{"formula": "cubic Ga2Ti6C", "sg": "Fm-3m, #225", "case": "(111) surface, 4.7 Å thick layer", "xc": "PBEsol+SOC", "E_vac − EF [eV]": 4.23}